| crystal | symmetry | system | method | result |
|---|---|---|---|---|
| NbNi2 | Fd-3m | -1.6% biaxial strain in the (001) plane | r²SCAN | volumetric mass density 9.297 g/cm3; ⟨dNN⟩ 2.479 Å; shortest Ni–X distance (X in the first shell) 2.341 Å; maximum distance from Ni to its first-shell neighbors 2.382 Å; out-of-plane strain normal to (001) 1.797 % |
| NaCu2LaSb2 | P-3m1 | - | r²SCAN | volumetric mass density 6.125 g/cm3; ⟨dNN⟩ 2.823 Å; unit-cell edge length a 4.467 Å; lattice parameter c 8.355 Å; average Sb-site bond length (3 nearest neighbors) 2.579 Å |
| Sc2PdAu | P4/mmm | - | r²SCAN | volumetric mass density 8.725 g/cm3; ⟨dNN⟩ 2.892 Å; average Au-site bond length (14 nearest neighbors) 3.120 Å |
| TaTiCoIn | P4mm | - | PBEsol | volumetric mass density 10.51 g/cm3; ⟨dNN⟩ 2.638 Å; unit-cell edge length a 2.859 Å; lattice parameter c 7.782 Å; average Ta-site bond length (13 nearest neighbors) 2.880 Å |
| Ca3NiO4 | R-3c | - | r²SCAN | volumetric mass density 3.849 g/cm3; ⟨dNN⟩ 2.092 Å; unit-cell edge length a 7.110 Å; lattice parameter c 14.36 Å; average Ca-site bond length (7 nearest neighbors) 2.477 Å |
| Na2TlInBr4 | P-1 | - | PBEsol | volumetric mass density 4.591 g/cm3; ⟨dNN⟩ 3.074 Å; unit-cell edge length a 8.809 Å; lattice constant b 8.877 Å; lattice parameter c 8.883 Å |
| Pb2BiNbO6 | C2/m | - | r²SCAN | volumetric mass density 8.962 g/cm3; ⟨dNN⟩ 2.130 Å; unit-cell edge length a 10.10 Å; lattice constant b 5.888 Å; lattice parameter c 6.134 Å; conventional-cell β 124.3 ° |
| ordered Sn0.25Si0.75BiS | P1 | - | rev-vdW-DF2 | volumetric mass density 5.743 g/cm3; ⟨dNN⟩ 2.404 Å; unit-cell edge length a 6.401 Å; lattice constant b 7.104 Å; lattice parameter c 8.090 Å; average Bi-site bond length (3 nearest neighbors) 2.887 Å |
| MoNbS4 | P-6m2 | - | rev-vdW-DF2 | volumetric mass density 4.741 g/cm3; ⟨dNN⟩ 2.442 Å; unit-cell edge length a 3.245 Å; lattice parameter c 12.18 Å; average Nb-site bond length (6 nearest neighbors) 2.459 Å |
| MgCd2P2 | P-3m1 | - | PBEsol | volumetric mass density 5.136 g/cm3; ⟨dNN⟩ 2.640 Å; unit-cell edge length a 4.157 Å; lattice parameter c 6.720 Å; average Mg-site bond length (6 nearest neighbors) 2.807 Å |
| Ag3VSe4 | Ima2 | - | PBEsol | volumetric mass density 6.227 g/cm3; ⟨dNN⟩ 2.446 Å; unit-cell edge length a 7.937 Å; lattice constant b 8.103 Å; lattice parameter c 11.45 Å |
| Al3BNAs3 | Cm | - | r²SCAN | volumetric mass density 3.976 g/cm3; ⟨dNN⟩ 2.032 Å; unit-cell edge length a 12.03 Å; lattice constant b 3.636 Å; lattice parameter c 6.397 Å; conventional-cell β 99.28 ° |